Computed values

Formula; System; Functional; Remark; Result
gas-phase reaction Pb(NEt2)2 → Pb(NEt2) + NEt2; -; a collision-limit estimate on CCSD(T)//PBE0-D3(BJ); not checked against measurements; "upper-limit estimate of log10(k_∞ / s⁻¹) at T = 200 °C -0.8; upper-limit estimate of log10(k_∞ / s⁻¹) at T = 300 °C 2.9; upper-limit estimate of log10(k_∞ / s⁻¹) at T = 400 °C 5.4"
gas-phase ion-pair formation e⁻ + SiH3(StBu) → SiH2(StBu)⁺ + H⁻ + e⁻; -; B2GP-PLYP-D3(BJ)//ωB97X-D3(BJ); not checked against measurements; thermochemical onset at 0 K 9.78 eV
Al2O3 (amorphous, 7.2 surface OH per nm²); "C atom (bonded to H and 2 C; one of 5 alike) of intact adsorbed benzaldehyde, coverage 0.90 per nm²"; r2SCAN ΔSCF on r2SCAN+rVV10 geometries; "not checked against measurements; one small patch, and a learned potential made the glass; the surface is metastable, as it has a lower form; less sure, as electrons probably drifted into a level that the hole pulls down"; "core-level C 1s binding-energy shift (relative to C bonded to H and 2 C in gaseous benzaldehyde, 1.39 and 1.39 Å from its heavy neighbours) -0.07 eV; final-state (screening) part of the C 1s shift (relative to C bonded to H and 2 C in gaseous benzaldehyde, 1.39 and 1.39 Å from its heavy neighbours) -0.84 eV"
Al(CH3)3Cl* fragmentation step giving Al(CH3)2Cl* + CH3* on an Ru(0001) slab; -; harmonic transition-state theory on RPBE//rev-vdW-DF2; "a bond is so stretched that an adsorbate may be little more than its pieces; the path may not begin at the reactant's pose; only an estimate, as no saddle converged; further bonds break past the saddle"; "log10 of the forward rate constant in s⁻¹ at 200 °C 1.4; log10 of the forward rate constant in s⁻¹ at 300 °C 3.5; log10 of the forward rate constant in s⁻¹ at 400 °C 5.0"
O vacancy filled by one H in amorphous In-Ga-Zn oxide, In:Ga:Zn atomic ratio 1:3:2; charge +1, with H bonded to Ga at 1.61 Å, Zn at 1.84 Å, and 2.51 Å from the nearest O; r2SCAN; "a learned potential made the glass; this method's wavenumbers just missed their lab check"; "highest harmonic vibrational frequency of H 1697 cm⁻¹; Bader net charge on hydrogen -0.45 e"
isolated neutral Li–B atom pair; lowest electronic state found, head-on collision, by centre-of-mass energy; scalar-relativistic ωB97M-V; not checked against measurements; "distance of closest approach r_0 at E = 1000 eV 0.121 Å; distance of closest approach r_0 at E = 3000 eV 0.0539 Å"
Si0.5Ge0.5(100)-2×1 with 1 ML of H (one on every dimer atom); "O atom (in CO; bonded to C) of reacted CO (inserted into a surface Ge-Si bond), coverage 0.82 per nm²"; r2SCAN ΔSCF on r2SCAN+rVV10 geometries; "one random arrangement of the alloy; other products may be lower; less sure, as electrons probably drifted into a level that the hole pulls down"; binding energy E_b of the oxygen 1s level with respect to the vacuum level of the surface without adsorbates (calibrated to one measured line) 535.61 eV
aqueous conversion of [In(C2H5O7P2)(OH)(H2O)3]⁻ (octahedral, singlet, ligand bound by 2 phosphoryl O, protonated at alcohol O and phosphoryl O) to [In(C2H6O7P2)(OH)2(H2O)3]⁻ (pentagonal bipyramidal, singlet, ligand bound by 2 phosphoryl O, protonated at alcohol O and phosphoryl O ×2); "balanced by liquid water; ligand, in any protonation state: 1-hydroxyethane-1,1-diphosphonate"; ωB97M-V/SMD//B3LYP-D4 with no outer waters; not checked against measurements; ΔG°(25 °C) 35.3 kJ/mol
hydroxylated wurtzite ZnO(0001) (5.6 bridging OH/nm²); Mo atom (bonded to 2 O and 2 Cl, and to O of the surface) of intact adsorbed MoO2Cl2, coverage 0.92 per nm²; r2SCAN+rVV10; "the slab has an unscreened polarization field; partly dissociated, with a bond stretched by over 18%; a bond of the surface opens"; "minimum bond distance r_min(Mo–O) 1.68 Å; distance from Mo to its farthest bonded O neighbor 1.76 Å; minimum bond distance r_min(Mo–Cl) 2.48 Å; distance from Mo to its farthest bonded Cl neighbor 2.69 Å; Mo(adsorbate)-O(surface) bond distance 1.78 Å; z coordinate relative to the highest non-hydrogen atom of the slab without adsorbate 1.3 Å"
pristine W(110); "reaction Ta(NtBu)(NMe2)3 → C10H26N4Ta* + H* (by C-H scission; Ta(NtBu)(NMe2)3 = (tert-butylimido)tris(dimethylamido)tantalum) at a full inhibitor layer of (dimethylamino)trimethylsilane (bound by SiMe3(NMe2) → SiC5H14N* + ½ H2; 2.0 per nm²), 1.48 nm² cell, gas at 10 Pa"; transition-state theory on r2SCAN+rVV10; "not checked against measurements; assumes that the H is carried off; the inhibitors move aside, over an unknown barrier; with estimated vibrations"; "log10 of the net turnover frequency in s⁻¹ at 150 °C, neglecting competing reactions -12.6; log10 of the net turnover frequency in s⁻¹ at 250 °C, neglecting competing reactions -11.5; log10 of the net turnover frequency in s⁻¹ at 350 °C, neglecting competing reactions -10.7"
vapor-phase elimination of atomic H from AsH2 to give AsH; -; r2SCAN-D4//ωB97X-D3(BJ); not checked against measurements; bond dissociation energy at 0 K 2.94 eV
free-standing HfO2 slab (parent phase: polar orthorhombic Pca21, orientation: (001), cation layers: 6); polar axis c, 1×2 cell, with 2 × (OH⁻ added on the positive face and H⁺ added on the negative face), doped with 2 Al for Hf and 1 O vacancy per 52 Å² cell, dopants in the outermost cation layer at the polarization's positive face; one-shot HSE06 on r2SCAN+rVV10 orbitals and geometries; "not checked against measurements; includes a lasting rearrangement of the host"; energy of solution with corundum consumed and monoclinic HfO2 released 0.253 eV per Al